Calculated properties

r²SCAN gives Pd2GaTe (space group P21/c) a formation energy of -0.50 eV atom⁻¹. r²SCAN predicts that InGeTe3 (space group R-3, rhombohedral) has a formation energy of -0.28 eV atom⁻¹. rev-vdW-DF2 predicts that the calcium arsenide Ca2As (space group R-3m, rhombohedral) has a formation energy of -0.88 eV atom⁻¹. r²SCAN+U gives the barium calcium chromium fluoride BaCaCrF7 (space group P2_1/c, monoclinic) a formation energy of -3.78 eV atom⁻¹. PBE0 gives ZrSnO4 (space group Cmmm) a formation energy of -2.62 eV atom⁻¹. r²SCAN predicts that the yttrium titanium niobium oxide YTiNbO6 (space group P2_1/c, monoclinic) has a formation energy of -3.41 eV atom⁻¹. r²SCAN predicts that ScIn2S4 (space group C2/m) has a formation energy of -1.19 eV atom⁻¹. r²SCAN+rVV10 gives Fe2GeSi (space group P4/mmm) a formation energy of 0.01 eV atom⁻¹. r²SCAN+rVV10 gives Li2SrGeTe4 (space group I-42m) a formation energy of -0.97 eV atom⁻¹. r²SCAN predicts that Zr5AlSn2 (space group I4/mcm) has a formation energy of -0.59 eV atom⁻¹. r²SCAN+rVV10 predicts that Na7Cd2 (space group P-3m1) has a formation energy of 0.00 eV atom⁻¹. r²SCAN gives the titanium tantalum nitride Ti3TaN2 (space group Cmcm, orthorhombic) a formation energy of -1.33 eV atom⁻¹.